BeCdSSe (space group No. 156), V<sub>Be</sub><sup>0</sup>, 36-atom cell, from the pure elements
functional: DFT (r2SCAN)
formation energy: 2.28 eV

NiRh<sub>4</sub> (space group No. 139), V<sub>Rh</sub><sup>0</sup> (next to 4 Ni and 8 Rh), 25-atom cell, Rh-rich
functional: DFT (r2SCAN)
formation energy: 1.73 eV

cubic Laves phase Cr<sub>2</sub>Hf, V<sub>Hf</sub><sup>0</sup>, 24-atom cell, Hf-rich
functional: DFT-PBEsol
formation energy: 5.63 eV

AuC<sub>2</sub>SbTi<sub>4</sub> (space group No. 187), Au<sub>Sb</sub><sup>0</sup>, 32-atom cell, from the pure elements
functional: TM
remark: doubtful: it includes the strain energy of another functional's geometry
formation energy: -0.19 eV

paraelectric ISSb (space group No. 62), V<sub>I</sub><sup>0</sup>, 24-atom cell, from the pure elements
functional: r²SCAN+D3(BJ)
formation energy: 2.34 eV

Ba3Sc2TaO9 (space group P-3m1), neutral Ta interstitial, 30-atom cell, from the pure elements
functional: DFT-PBEsol
formation energy: 1.11 eV

Zr3IrRh2Zn3 (space group P31m), neutral Rh vacancy, 27-atom cell, from the pure elements
functional: DFT-PBEsol
formation energy: 2.57 eV

Ta4Cu3 (space group P6/mmm), neutral Cu-on-Ta antisite (14-fold site), 28-atom cell, Cu-rich
functional: DFT-PBEsol
formation energy: 0.89 eV

AgF<sub>6</sub>V (space group No. 132), neutral vanadium antisite on the silver site, 32-atom cell, from the pure elements
functional: DFT (r2SCAN)
formation energy: -4.67 eV

ZrIrGa5 (space group P4/mmm), neutral Ir-on-Ga antisite (11-fold site), 28-atom cell, from the pure elements
functional: hybrid DFT (HSE06)
remark: doubtful: it includes the strain energy of another functional's geometry
formation energy: -0.33 eV

AlCoNbNi (space group No. 216), Al<sub>Ni</sub><sup>0</sup>, 32-atom cell, from the pure elements
functional: TM
remark: doubtful: it includes the strain energy of another functional's geometry
formation energy: 0.69 eV

Nb<sub>2</sub>Se<sub>8</sub>TaW (space group No. 44), W<sub>Nb</sub><sup>0</sup>, 24-atom cell, from the pure elements
functional: rVV10
remark: doubtful: the cell's symmetry or starting geometry may have kept it from a lower structure
formation energy: 1.05 eV

YFeSi (space group P4/nmm), neutral Fe vacancy, 24-atom cell, from the pure elements
functional: DFT (r2SCAN)
formation energy: 0.84 eV

Cs2RbInI4 (space group P2/m), neutral In vacancy, 32-atom cell, from the pure elements
functional: DFT-PBEsol
formation energy: 1.11 eV

Cu<sub>2</sub>H<sub>3</sub>KO<sub>10</sub>Se<sub>2</sub> (space group No. 12), V<sub>H</sub><sup>0</sup> (2-fold site), 36-atom cell, from the pure elements
functional: DFT-PBEsol
formation energy: 2.18 eV

CN<sub>4</sub>NbZr<sub>4</sub> (space group No. 166), Nb<sub>Zr</sub><sup>0</sup> (next to 3 C and 3 N), 30-atom cell, from the pure elements
functional: DFT-PBEsol
remark: doubtful: it relaxed to a cell whose proportions differ from the given one's by over 8%
formation energy: 1.03 eV

NbSi<sub>4</sub>Ti (space group No. 12), V<sub>Ti</sub><sup>0</sup>, 36-atom cell, from the pure elements
functional: DFT (r2SCAN)
formation energy: 2.15 eV

cubic BaSi<sub>2</sub>, Ba<sub>i</sub><sup>0</sup>, 24-atom cell, Si-rich
functional: PET-OMat-S (machine-learned potential)
formation energy: 3.86 eV

CuS<sub>3</sub>SrY (space group No. 63), Sr<sub>Y</sub><sup>0</sup>, 36-atom cell, from the pure elements
functional: hybrid DFT (HSE06)
remark: doubtful: it includes the strain energy of another functional's geometry
formation energy: 2.83 eV

ordered In<sub>0.875</sub>Al<sub>0.125</sub>P (space group No. 42), P<sub>In</sub><sup>0</sup> (site 1 of 3), 32-atom cell, from the pure elements
functional: r²SCAN+rVV10
formation energy: 2.72 eV

GePdTi (space group No. 187), Ti<sub>Pd</sub><sup>0</sup>, 36-atom cell, from the pure elements
functional: DFT-PBEsol
formation energy: 1.24 eV

ordered Ge<sub>0.8</sub>Si<sub>0.2</sub> (space group No. 8), V<sub>Ge</sub><sup>0</sup> (site 2 of 8), 50-atom cell, Ge-rich
functional: DFT-PBEsol
formation energy: 2.57 eV

Cr4InGeC2 (space group P-6m2), neutral In interstitial, 32-atom cell, from the pure elements
functional: DFT-PBEsol
formation energy: 7.15 eV

Ag<sub>2</sub>AsMgS<sub>4</sub> (space group No. 82), V<sub>As</sub><sup>0</sup>, 32-atom cell, from the pure elements
functional: PET-OMAD-S (machine-learned potential)
formation energy: 2.07 eV

ordered GaTe<sub>0.375</sub>Se<sub>0.625</sub> (space group No. 8), Cu<sub>i</sub><sup>0</sup>, 32-atom cell, from the pure elements
functional: TM
remark: doubtful: it includes the strain energy of another functional's geometry
formation energy: 1.86 eV

Al7As4Sb3 (space group Imm2), neutral Al-on-As antisite (site 2 of 2), 28-atom cell, from the pure elements
functional: PBEsol+D3(BJ)
remark: doubtful: it includes the strain energy of another functional's geometry
formation energy: 3.29 eV

WTiSn2S8 (space group C2/m), neutral S interstitial, 24-atom cell, from the pure elements
functional: PET-OMat-S (machine-learned potential)
remark: doubtful: the cell's symmetry or starting geometry may have kept it from a lower structure
formation energy: 2.54 eV

AsCuPd<sub>2</sub> (space group No. 225), Pd<sub>As</sub><sup>0</sup>, 32-atom cell, from the pure elements
functional: DFT (r2SCAN)
remark: doubtful
formation energy: 0.06 eV

Al<sub>2</sub>Hf<sub>3</sub>O<sub>12</sub>Sr<sub>3</sub> (space group No. 146), V<sub>Al</sub><sup>0</sup> (site 1 of 2), 40-atom cell, from the pure elements
functional: vdW-DF2
remark: doubtful: it includes the strain energy of another functional's geometry
formation energy: 11.49 eV

Cd<sub>3</sub>S<sub>3</sub>Te<sub>2</sub>Zn<sub>2</sub> (space group No. 119), V<sub>Zn</sub><sup>0</sup>, 30-atom cell, from the pure elements
functional: DFT (r2SCAN)
formation energy: 2.92 eV

Nb<sub>2</sub>Pt<sub>3</sub>S<sub>6</sub>Se<sub>4</sub> (space group No. 156), Pt<sub>S</sub><sup>0</sup> (site 3 of 6), 45-atom cell, from the pure elements
functional: r²SCAN+D3(BJ)
formation energy: 1.12 eV

ordered Hf<sub>0.5</sub>Ti<sub>0.5</sub>I<sub>3</sub> (space group No. 162), V<sub>I</sub><sup>0</sup>, 24-atom cell, from the pure elements
functional: DFT (r2SCAN)
remark: doubtful: it includes the strain energy of another functional's geometry
formation energy: 2.21 eV